We ran GW (G0W0 from r²SCAN) on BeTe (space group P42/mnm) and found that its calculated band gap is 3.03 eV. When BeTe (zinc blende, F-43m) is measured, the band gap is 2.8 eV (300 K, indirect, optical reflection).
When AgVF6 (space group C2/m, no. 12) (+1% uniaxial strain along [010]) is calculated with DFT-HSE06, the calculated band gap is 2.12 eV.
When ilmenite-type NaMnCl3 is calculated with PBEsol+U+SOC, the calculated band gap is 4.04 eV.
We ran DFT-PBEsol on TiPt3In2 (space group P4/mmm) (on the lattice of TiRh3In2) and found that its calculated band gap is 0.00 eV.
When Zn2SiO4 (space group Pbam, no. 55) is calculated with DD-RSH-CAM, the calculated band gap is 6.02 eV. In experiments on Zn2SiO4 (willemite, R-3), the band gap is 5.4 eV.
When Ti7Ge (space group Pm-3, no. 200) (on the lattice of V7Ge) is calculated with DFT-HSE06, the calculated band gap is 0.00 eV.
We ran DFT-HSE06 on CaSnS2 (space group P4/mmm, no. 123) (-3% biaxial strain in the (001) plane) and found that its calculated band gap is 0.00 eV.
We ran r²SCAN+rVV10 on YSc2InN4 (space group Pmmm, no. 47) and found that its calculated band gap is 1.05 eV.
When HgZn2STe2 (space group I-4m2, no. 119) is calculated with DD-r²SCANH, the calculated band gap is 1.18 eV.
When half-Heusler HfPdSn (space group F-43m, no. 216) (at 1 GPa) is calculated with r²SCANh, the calculated band gap is 0.82 eV.
When ZnSe (space group P3m1, no. 156) is calculated with PBEsol0, the calculated band gap is 2.97 eV. In experiments on ZnSe (zincblende, F-43m), the band gap is 2.67 eV.
When BiSbF6 (space group Amm2, no. 38) is calculated with DFT (LDA), the calculated band gap is 4.01 eV.
We ran DFT-HSE06 on AuGaTe2 (space group I-42d, no. 122) and found that its calculated band gap is 0.27 eV.
When Ba2Cu3S5 (space group Cmmm, no. 65) is calculated with WC, the calculated band gap is 0.00 eV.
We ran BLYP on MoCo2 (space group Immm, no. 71) (+3% biaxial strain in the (001) plane) and found that its calculated band gap is 0.00 eV.
We ran mBEEF on MgNi2Al (space group P4/mmm, no. 123) (+2.25% uniaxial strain along [110]) and found that its calculated band gap is 0.00 eV.